We ran MACE-MPA-0 (machine-learned potential) on MnFeNi (Pmmm) and found that its volume per atom is 11 Å³/atom.